Task: estimate the PBEsol at r2SCAN's lattice result for C on O's site in MgO (Fm-3m) (charge +4, C3v symmetry, local vibrational mode: the highest of 2) (remark: its lab check passed, but had no case like this).
Answer: harmonic vibrational wavenumber 940 cm-1